According to r2SCAN with the gap of HSE06, with independent particles, YSb3Se6 (P21/c) (gap: HSE06, wavelength: 1310, height: 262) has a highest principal refractive index at 1310 nm of 3.41.
At the r2SCAN with the gap of HSE06, with independent particles level, ThMgSe3 (Cmcm) shows a highest principal refractive index at 1310 nm of 2.87.
According to r2SCAN with the gap of HSE06, with independent particles, Sc7Sb9S24 (P1) (gap: HSE06, wavelength: 1310, height: 262) has a highest principal refractive index at 1310 nm of 3.22.
According to r2SCAN with the gap of HSE06, with independent particles, Tc6Cu3LiTe3S8 (R-3c) has a highest principal refractive index at 1310 nm of 3.55.
At the r2SCAN with the gap of HSE06, with independent particles level, Li3Sc7Ge4Mo12S42 (P1) (gap: HSE06, wavelength: 1310, height: 262) shows a highest principal refractive index at 1310 nm of 3.15.